Computed values

1. dissociation of MoO(HCl)(NH2)Cl2* into MoO(NH2)Cl2* and HCl* on Mo/N-terminated β-Mo2N(001): rev-vdW-DF2 (remark: this method puts whole depositions too far uphill) energy change of the surface reaction, each species adsorbed on its own -0.06 eV
2. CH2C(C)C(CH2)CH2(ads) → CH2C(C)C(CH)CH2(ads) + H(ads) on the Ru(10-15) surface: r²SCAN+rVV10//rev-vdW-DF2 (remark: not checked against measurements) energy change of the surface reaction, each species adsorbed on its own -0.27 eV
3. the reaction MoO2(C2H5)I* + H* → MoO2I* + C2H6* on Mo(110): RPBE//rev-vdW-DF2 (remark: this method puts whole depositions too far uphill; a bond is so stretched that an adsorbate may be little more than its pieces) energy change of the surface reaction, each species adsorbed on its own -0.10 eV
4. amorphous SiO2 with 4.1 OH/nm², reaction [C5H13O2Si]* + Ru(dmbd)(CO)3 → [C5H13O2Si]Ru(dmbd)(CO)2* + CO (Ru(dmbd)(CO)3 = tricarbonyl(2,3-dimethylbutadiene)ruthenium) at a full inhibitor layer of trimethoxy(propyl)silane (bound by Si(nPr)(OMe)3 + H* → SiC5H13O2* + CH4O; 2.8 per nm²), less one molecule per cell,, 1.45 nm² surface unit cell: HSE06-D3(BJ)//r²SCAN+rVV10 (remark: not checked against measurements; one patch of a glass that a learned potential made; the slab has a lower form) reaction energy to the adsorbed products, relative to the separated reactants 0.98 eV, E(separated products) − E(separated reactants) 1.12 eV
5. reaction Ir(MeCp)(chd)* + O* → Ir(cyclo[CH2CHCHCHCHCH])(MeCp)* + OH* on Ir(211), chd: 1,3-cyclohexadiene: optB88-vdW//rev-vdW-DF2 (remark: this method puts whole depositions too far uphill; a pose with a barely broken bond is lower) energy change of the surface reaction, each species adsorbed on its own -0.91 eV
6. pristine W(110), reaction Ru(EtCp)2 → C14H17Ru* + H* (by C-H scission; Ru(EtCp)2 = bis(ethylcyclopentadienyl)ruthenium) at a full inhibitor layer of acetylacetone (enol) (bound by Hacac → C5H7O2* + ½ H2; 2.7 per nm²), 1.48 nm² surface unit cell: optB88-vdW//r²SCAN+rVV10 (remark: not checked against measurements) reaction energy to the adsorbed products, relative to the separated reactants 0.79 eV
7. Ge(001)-(2×1)-H surface with the in-plane lattice strained −3.0% from its unstrained value, reaction H* + H* → H2(g) (recombinative desorption) with one atom from each of two neighbouring top atoms that aren't dimerised (GeH-H and GeH-H), surface cell area 2.41 nm²: r²SCAN+rVV10 (remark: not checked against measurements) energy of reaction to the separated products -0.06 eV, energy of reaction to the adsorbed products (desorption not included) -0.07 eV, desorption energy of the gas-phase product 0.01 eV
8. bare Cu(111), reaction SiMe3(NHSiMe3) → C6H18NSi2* + H* (by C-H scission; SiMe3(NHSiMe3) = hexamethyldisilazane), 0.88 nm² cell: rev-vdW-DF2//r²SCAN+rVV10 (remark: not checked against measurements) reaction energy to the adsorbed products, relative to the separated reactants -0.04 eV
9. TiN(111), with a full layer of NH in the places of the next N, reaction N-H* + SiMe3(NMe2) → N-SiMe3* + HNMe2 (SiMe3(NMe2) = (dimethylamino)trimethylsilane), 0.93 nm² cell: RPBE//r²SCAN+rVV10 (remark: not checked against measurements) reaction energy to the adsorbed products, relative to the separated reactants 0.73 eV, E(separated products) − E(separated reactants) 0.48 eV, E_des of the gaseous product -0.26 eV